Simulation summary

## m-hafnium oxide, Mg incorporated on the Hf sublattice, net magnetization 1 μB (q = +1), 0 μB (q = 0)
HSE06 + one-dimensional multiphonon theory results
remark: the same atoms are lower as another defect; the host also self-traps holes; from an extrapolated curve; near or past the s-wave limit, so it only shows fast capture; such values missed their lab check badly, and real capture can be far faster
σp (direct multiphonon, 300 K, q = 0): 5.7e-14 cm²
σp (direct multiphonon, 150 K, q = 0): 6.9e-14 cm²
σp (direct multiphonon, 450 K, q = 0): 5.3e-14 cm²
hole trapping coefficient at 300 K via direct multiphonon emission, trap charge state 0 prior to capture: 3.8e-07 cm³/s
Ea of the hole-capture cross-section σp(T) around 300 K (initial charge state q = 0): -0.01 eV

## β-silicon nitride (#176), O interstitial defect, net magnetization 1 μB (q = -1), 0 μB (q = -2)
r2SCAN + one-dimensional multiphonon theory with HSE06 coupling results
remark: one charge is never the lowest (negative U); the carrier changes its orbital on the way; one vibration describes it poorly; depends on where the coupling is taken; such values missed their lab check badly, and real capture can be far faster
electron trapping cross-section at 300 K, direct multiphonon mechanism, trap charge -1 before capture: 1.7e-22 cm²